Calculated properties

crystal & space group & case & functional & remark & result & measured \\
\hline
Hf$_2$TiWN$_4$ & P2/m, No. 10 & - & MACE-MPA-0 (machine-learned potential) & without LO-TO splitting & top zone-centre optical mode 530 cm^-1 & - \\
LaBiFe$_2$O$_6$ & R32, No. 155 & - & DFT (PBEsol) & - & a-axis length 5.480 Å; unit cell dimension c 13.03 Å; ρ 8.165 g/cm^3; mean nearest-neighbor separation 2.037 Å & - \\
Hf$_2$SSe$_3$ & - & 2D sheet & DFT (PBE) & - & mean nearest-neighbor separation 2.617 Å; thickness between the outermost atoms 3.300 Å; a-axis length 3.744 Å; mean distance between the hafnium site and the 6 closest atoms 2.656 Å & - \\
NaV$_{11}$O$_{17}$ & Cm, No. 8 & - & PBE+U & - & largest on-site spin moment 1.910 μB & - \\
cubic PTO & - & - & GW (G0W0@PBE) & - & computed VBM–CBM gap 3.06 eV & - \\
LaTi$_2$AlO$_6$ & Pmn2$_1$, No. 31 & - & DFT (r2SCAN) & - & magnetization M 0.20 μB per atom & - \\
TaRu$_2$Ag & Fm$\bar{3}$m, No. 225 & - & DFT (PBE) & - & elastic stiffness c44 126.7 GPa; VRH Poisson's ratio 0.374 & - \\
rock-salt BaS & Fm-3m & +1.5% biaxial strain in the (001) plane, other dimensions held & HSE06@PBE & - & computed VBM–CBM gap 3.06 eV & unstrained BaS (rock salt, Fm-3m): band gap 3.8 eV (indirect) \\